Q: What does r2SCAN meta-GGA give for Cu_{O} in IrO₂ (space group P4₂/mnm) (chemical potentials bounded by the elemental phases or spontaneous vacancy formation, competing compounds not considered) (remark: not checked against measurements; a structure wasn't relaxed in its final electronic state)?
A: The solution energy (Ir-rich, Cu from bulk Cu) is 3.43 eV and the solution energy (O-rich, Cu from bulk Cu) is 4.86 eV.

Q: What does PBEsol on r²SCAN geometries give for Ru on Si's site in NiSi (space group Pnma) (remark: not checked against measurements)?
A: The solution energy (against bulk Ru and bulk Si) is 2.69 eV.

Q: What does optB86b-vdW on r²SCAN geometries give for Au_{Co} in CoSi₂ (space group Fm-3m) (chemical potentials bounded by the elemental phases or spontaneous vacancy formation, competing compounds not considered) (remark: not checked against measurements)?
A: The solution energy (Co-rich, Au from bulk Au) is 1.99 eV and the solution energy (Si-rich, Au from bulk Au) is 0.65 eV.

Task: estimate the r²SCAN on r²SCAN+rVV10 geometries result for one HF molecule in OSG (SiCOH) with one methyl group per Si atom (modeled as Si₂₂C₂₂O₃₃H₆₆) (at one cell's lowest site, centred 2.32 Å from the nearest atom of the undisturbed glass, closest contacts H to O 1.62 Å and F to H 2.41 Å) (remark: not checked against measurements; the glass is a bond-switching model).
Answer: solution energy (from the free gas, negative if bound) -0.44 eV

Task: estimate the RPBE on r²SCAN geometries result for Ptᵢ in TiC (space group Fm-3m) (remark: not checked against measurements; it pushes an atom of C off its site).
Answer: solution energy (against bulk Pt) 6.51 eV

Q: What does rev-vdW-DF2 on r²SCAN+rVV10 geometries give for one CO molecule in amorphous hydrogenated silicon carbonitride (a-SiCN:H) containing 21 at.% hydrogen (Si₄₆N₃₂C₂₆H₂₈ model) (most stable site in a single supercell, center 2.35 Å from the nearest unperturbed host atom, shortest guest–host distance d(C–H) = 2.28 Å) (remark: not checked against measurements; the glass is a bond-switching model; for the intact gas, which may also react with the glass)?
A: The solution energy (from the free gas, negative if bound) is -0.16 eV.

Q: What does r²SCAN on r²SCAN+rVV10 geometries give for one Ar atom in amorphous-phase Si₄O₅N₂ (most stable site in a single supercell, center 3.21 Å from the nearest unperturbed host atom, shortest guest–host distance d(Ar–O) = 3.22 Å) (remark: not checked against measurements; a learned potential made the glass)?
A: The solution energy (from the free gas, negative if bound) is -0.05 eV.

Task: estimate the r²SCAN+rVV10 on r²SCAN geometries result for Sb dissolved interstitially in low-k organosilicate glass (SiCOH) with two CH3 groups for every three Si (charge -1, Fermi level at the gap centre, ⟨lowest-energy site⟩ averaged over the simulation cells) (remark: not checked against measurements; the glass is a bond-switching model).
Answer: solution energy (against bulk Sb) 3.62 eV and solution energy (against a free Sb atom) 0.83 eV

Task: estimate the PBEsol on r²SCAN geometries result for Niᵢ in Zr (space group P6₃/mmc) (remark: not checked against measurements).
Answer: solution energy (against bulk Ni) 0.66 eV

Q: What does RPBE on r²SCAN geometries give for Siᵢ in HfN (space group Fm-3m) (remark: not checked against measurements; it pushes an atom of N off its site)?
A: The solution energy (against bulk Si) is 6.89 eV.

Task: estimate the optB86b-vdW on r²SCAN geometries result for W_{Al} in Al₂Cu (space group I4/mcm) (remark: not checked against measurements).
Answer: solution energy (against bulk W and bulk Al) 1.38 eV

Q: What does RPBE on rescaled r²SCAN geometries give for chlorine trapped by the cobalt vacancy in AlCo (space group Pm-3m) (Cl adjacent to 8 Al and 5 Co, including the cost of creating the Co vacancy, relative to gas-phase Cl₂ and pure cobalt) (remark: not checked against measurements; run without spin, though r2SCAN would give the crystal moments)?
A: The solution energy (without zero-point energy) is 4.47 eV and the solution energy (with zero-point energy from r2SCAN) is 4.49 eV.